| crystal | space group | theory | ΔEf [eV atom⁻¹] |
|---|---|---|---|
| WTi2VS8 | Cmm2 | DFT (LDA) | -1.25 |